orthorhombic Ti3CN2(001) surface [Immm, No. 71], 9.0 Å thick film by MACE-MPA-0 (machine-learned potential) -> surface energy σ 2.7 J/m2
tetragonal HfZrO4 (HZO) [I4_1/a, No. 88], (110) facet, 7.1 Å thick film by MACE-MPA-0 (machine-learned potential) -> surface energy σ 0.9 J/m2
rhombohedral In2Ga2As3Sb(11-20) surface [R3m, No. 160], 10.6 Å thick film by DFT (LDA) (remark: doubtful: it includes the strain energy of another functional's geometry) -> surface energy σ 0.6 J/m2
hexagonal MgZnO2(11-20) surface [P-6m2, No. 187], 7.0 Å thick film by PET-OMat-S (machine-learned potential) -> surface energy σ 1.1 J/m2
rock salt lutetium bismuthide(001) surface, 6.2 Å thick film by DFT (LDA) (remark: doubtful: it includes the strain energy of another functional's geometry) -> surface energy σ 0.7 J/m2
rhombohedral GaAlPSb(11-20) surface [R3m, No. 160], 4.1 Å thick film by PBE+D3 (remark: doubtful: it includes the strain energy of another functional's geometry) -> surface energy σ 0.6 J/m2
rock-salt YSb [Fm-3m], (001) surface, 15.3 Å film by DFT-PBE (remark: doubtful: it includes the strain energy of another functional's geometry) -> surface energy σ 0.6 J/m2
chalcopyrite magnesium silicon arsenide(110) surface, 8.4 Å thick film by DFT-r2SCAN (remark: doubtful: it includes the strain energy of another functional's geometry) -> surface energy σ 0.7 J/m2